{"compound": "Mn2SbN", "space_group": "P-6m2", "method": "SevenNet-0 (machine-learned potential)", "remark": "not the ground state", "frequency of the lowest Γ-point optical mode (negative values denote imaginary frequencies) [cm⁻¹]": -202.9}
{"compound": "Ba2YNbO6", "space_group": "Fm-3m, No. 225", "system": "+2.4% (001) biaxial strain, out-of-plane dimension fixed", "method": "DFT (PBEsol)", "frequency of the lowest Γ-point optical mode (negative values denote imaginary frequencies) [cm⁻¹]": -88.64}
{"compound": "Zr2Nb2CN3", "space_group": "Imm2", "method": "SevenNet-l3i5 (machine-learned potential)", "frequency of the lowest Γ-point optical mode (negative values denote imaginary frequencies) [cm⁻¹]": 110.6}
{"compound": "CrNi6Al", "space_group": "P4/mmm", "method": "MACE-MPA-0 (machine-learned potential)", "frequency of the lowest Γ-point optical mode (negative values denote imaginary frequencies) [cm⁻¹]": 142.3}
{"compound": "MnPt7", "space_group": "Cmmm, No. 65", "method": "PET-OMat-S (machine-learned potential)", "frequency of the lowest Γ-point optical mode (negative values denote imaginary frequencies) [cm⁻¹]": 71.70}
{"compound": "C4H5N3Se", "space_group": "P-1", "system": "at 4.5 GPa", "method": "rVV10", "frequency of the lowest Γ-point optical mode (negative values denote imaginary frequencies) [cm⁻¹]": 57.79}
{"compound": "tetragonal CaTiO3", "space_group": "I4/mcm", "system": "+0.75% uniaxial strain along [110]", "method": "DFT (PBEsol)", "frequency of the lowest Γ-point optical mode (negative values denote imaginary frequencies) [cm⁻¹]": -111.1}
{"compound": "CsGa6", "space_group": "Pm-3m, No. 221", "method": "SevenNet-l3i5 (machine-learned potential)", "frequency of the lowest Γ-point optical mode (negative values denote imaginary frequencies) [cm⁻¹]": -47.91}
{"compound": "Zr4MoC4", "space_group": "I4/m, No. 87", "method": "PET-OMat-S (machine-learned potential)", "frequency of the lowest Γ-point optical mode (negative values denote imaginary frequencies) [cm⁻¹]": 183.5}
{"compound": "WIr2Co", "space_group": "P4/mmm, No. 123", "method": "MACE-MPA-0 (machine-learned potential)", "frequency of the lowest Γ-point optical mode (negative values denote imaginary frequencies) [cm⁻¹]": 103.9}
{"compound": "Sr2NiF6", "space_group": "Cmce, No. 64", "method": "SevenNet-0 (machine-learned potential)", "frequency of the lowest Γ-point optical mode (negative values denote imaginary frequencies) [cm⁻¹]": -95.78}
{"compound": "Na2BeGeP2", "space_group": "P3m1, No. 156", "method": "PET-OMAD-S (machine-learned potential)", "frequency of the lowest Γ-point optical mode (negative values denote imaginary frequencies) [cm⁻¹]": 74.15}